Simulation summary

r²SCAN predicts that Cs2CuO2 (No. 74) has a formation energy of -1.0 eV/atom. GGA-PBE predicts that LiLaSbH (P-6m2) has a formation energy of -0.9 eV/atom. r²SCAN predicts that LiFe4AlO8 (No. 160) has a volume of 10 Å³/atom. GGA-PBEsol gives Eu2O2Te (No. 139) an energy to lift an f electron into the empty bands, in the Hubbard-I limit of 8.1 eV. GGA-PBE gives CsTl2VS4 (No. 40) a volume of 31 Å³/atom. r²SCAN gives Cu2ScSnSe4 (No. 6) (no spin) a density of 5.61 g/cm³, a cohesive energy of 3.92 eV/atom and a states at Fermi level of 0.318 per eV per atom. r²SCAN+rVV10 predicts that Bi2HgSe4 (No. 12) has a formation energy of -0.4 eV/atom. r²SCAN+D4 gives Ac2SeS2 (No. 62) a density of 6.96 g/cm³ and an energy above competing phases of 7 meV/atom. r²SCAN predicts that DyPtSn (No. 189) has a formation energy of -1.2 eV/atom. r²SCAN gives RbSiF5 (No. 33) a volume of 14 Å³/atom. r²SCANh gives orthorhombic LaRhO3 a net magnetic moment of 0.0 μB/atom. r²SCAN+rVV10 gives K2PdI2Br4 (No. 44) a net magnetic moment of 0.0 μB/atom. r²SCAN predicts that BiMnS2Br (No. 12) has a density of 5.71 g/cm³, an energy above competing phases of -3 meV/atom and a cohesive energy of 3.38 eV/atom. r²SCAN predicts that MnNiSb (No. 186) has a density of 7.69 g/cm³, a cohesive energy of 3.70 eV/atom and a states at Fermi level of 0.357 per eV per atom. In experiments on MnNiSb (C1_b half-Heusler, F-43m), the density is 7530 kg/m³. HSE06 gives NaCdSb (No. 62) a computed band gap of 0.6 eV. r²SCAN predicts that K2Co2Sb2Cl (No. 139) has a net magnetic moment of 0.0 μB/atom.